{"compound": "SiI* dissociation to I* and Si* on the Cu(111) surface", "method": "harmonic transition-state theory on rev-vdW-DF2", "remark": "this method missed its lab check on barriers; the saddle is mainly another motion than the bond's breaking", "base-10 logarithm of the forward reaction rate constant in s⁻¹ at 200 °C": 10.3, "base-10 logarithm of the forward reaction rate constant in s⁻¹ at 300 °C": 10.7, "base-10 logarithm of the forward reaction rate constant in s⁻¹ at 400 °C": 10.9, "base-10 logarithm of the per-site reverse rate constant in s⁻¹ at 300 °C and unit coverages": 7.9}
{"compound": "monoclinic HfO2", "space_group": "P21/c", "system": "Mo on Hf's site, charge -2, spin 1, about C1 symmetry, nucleus: O with 2 Hf at 2.01 to 2.03 Å and 1 Mo at 2.06 Å, 2.06 Å from the atom with the most spin", "method": "HSE06 hybrid DFT", "remark": "this charge is never the stable one", "oxygen-17 hyperfine interaction tensor eigenvalue closest to zero [MHz]": -1.50, "principal component of A(¹⁷O) with the second-largest magnitude [MHz]": -3.79, "principal component of A(¹⁷O) with the largest absolute value [MHz]": 5.79, "core correction A_1c to the ¹⁷O Fermi-contact hyperfine coupling [MHz]": 2.58}
{"compound": "reactant complex of the gas-phase reaction HfCpCl3 + Si(OH)2(OSiH3)2 → Hf(OSi(OH)(OSiH3)2)Cl3 + CpH", "system": "singlet; second reactant: a molecular model of a geminal silanol; surface modeled: silica", "method": "ωB97X-D3(BJ)", "r(H–C) for the bond made in the reaction [Å]": 3.47, "Mayer bond order (MBO) of the H–C bond created during the reaction": 0.00}
{"compound": "Cl⁻ formation from gaseous LaCl2 by electron-induced ion-pair dissociation, leaving LaCl⁺", "method": "ωB97M-V//ωB97X-D3(BJ)", "remark": "not checked against measurements", "thermochemical threshold at 0 K [eV]": 7.22}
{"compound": "isolated Nb⁰–Pd⁰ atom pair", "system": "lowest electronic state found, unrestricted calculation", "method": "scalar-relativistic r2SCAN", "difference between the numbers of majority- and minority-spin electrons at 0.3 Å": 1, "difference between the numbers of majority- and minority-spin electrons at 0.35 Å": 3, "difference between the numbers of majority- and minority-spin electrons at 0.4 Å": 1, "difference between the numbers of majority- and minority-spin electrons at 0.5 Å": 5, "difference between the numbers of majority- and minority-spin electrons at 0.6 Å": 5, "difference between the numbers of majority- and minority-spin electrons at 0.7 Å": 3}
{"compound": "HfH2 + H⁺ + 2e⁻ channel in the electron ionization of gas-phase HfH3", "method": "ωB97M-V//ωB97X-D3(BJ)", "remark": "not checked against measurements; spin-contaminated", "thermochemical threshold at 0 K [eV]": 16.59}
{"compound": "α-quartz SiO2", "space_group": "P3221", "system": "Al_Si–Ge_Si center, charge 0, spin 1/2, about C1 symmetry, nucleus: Si with 4 O at 1.59 to 1.62 Å, 3.5 Å from the atom with the most spin", "method": "DD-PBE0 on HSE06 geometries", "remark": "HSE06, which gave the structure, may spread the hole too far", "∫(ρ↑ − ρ↓) dV over the atom's Voronoi cell [electrons]": -0.001}
{"compound": "dissociative electron capture by gaseous H2O to give OH⁻ and atomic hydrogen", "method": "r2SCAN-D4//ωB97X-D3(BJ)", "remark": "not checked against measurements", "thermochemical threshold at 0 K [eV]": 3.25}
{"compound": "Mo(C6H6) on Mo(321)", "method": "rev-vdW-DF2", "adsorbate net charge from Bader charge analysis [e]": -1.21, "adsorbate-induced work function change, one adsorbate per 1.11 nm² [eV]": -0.55, "upper end of the adsorbate's harmonic vibrational spectrum [cm⁻¹]": 3070}
{"compound": "e + WHF3 → F + WHF2+ + 2e (dissociative ionization, gas phase)", "method": "ωB97M-V//ωB97X-D3(BJ)", "remark": "not checked against measurements", "thermochemical threshold at 0 K [eV]": 13.81}
{"compound": "the aqueous conversion of [FeF4(H2O)2]⁻ (octahedral, sextet) to [FeF4]⁻ (tetrahedral, sextet)", "system": "balanced by liquid water", "method": "PBE0-D3(BJ)/SMD//B3LYP-D4 with no outer waters", "remark": "not checked against measurements", "standard ΔG at 25 °C [kJ/mol]": -13.7}
{"compound": "B replacing Si at the (103)[010] STGB in C11b WSi2", "system": "solute concentration at the boundary of 1 atom/1.00 nm²", "method": "DFT (PBEsol)", "remark": "not checked against measurements", "Rice-Wang embrittlement energy per solute atom, signed negative for embrittlers and positive for cohesion enhancers, solute at its lowest-energy site on either fracture surface [eV]": -0.17}
{"compound": "Sb on the Si sublattice at the Σ3 (112)[1-10] symmetric tilt GB of CaF2-type CoSi2", "system": "solute at its minimum-energy site, area per solute 1.04 nm²", "method": "r2SCAN meta-GGA", "shortest Sb–Co interatomic distance involving the solute [Å]": 2.41, "shortest Sb–Si interatomic distance involving the solute [Å]": 2.64, "atoms-in-molecules (AIM) charge of the Sb solute atom [e]": 0.17, "Voronoi polyhedral volume of the Sb solute atom [Å³]": 18.3}
{"compound": "rock salt MgO", "system": "Li_i, net charge +1 per defect, number density 1 x 10^20/cm^3, scattering by free charge carriers excluded", "method": "PBEsol (partly with r2SCAN force constants) + T-matrix and Boltzmann transport", "remark": "the same calculation in r2SCAN missed its lab check on dopants that give free carriers; the defect's scattering is probably a little low", "lattice thermal conductivity at 300 K with a boundary scattering length of 20 nm [W/m·K]": 16.2, "lattice thermal conductivity at 300 K with a boundary scattering length of 100 nm [W/m·K]": 25.1, "lattice thermal conductivity at 300 K with a boundary scattering length of 1000 nm [W/m·K]": 33.9}
{"compound": "4H-SiC", "space_group": "P63mc", "system": "N_C–V_C center, 4H polytype, charge +1, on the C site with 4 Si at 1.89 Å and the C site with 4 Si at 1.88 to 1.90 Å, atom: N with 4 Si at 1.88 to 1.90 Å, part of the defect", "method": "PBEsol ΔSCF on r2SCAN geometries", "remark": "such values missed their lab check", "N 1s core-level shift with respect to N_C in the +1 charge state [eV]": -0.21}
{"compound": "antiparallel bilayer of boron phosphide on WS2 midway between AbA Ba and AbA Cb stacking", "system": "site order bottom to top, uppercase = anion, coherently strained layers", "method": "rev-vdW-DF2 in Quantum ESPRESSO on VASP's geometries", "remark": "not checked against measurements; sensitive to the choice of valence shells", "energy relative to AbA Ba stacking [meV per unit cell]": -5.30}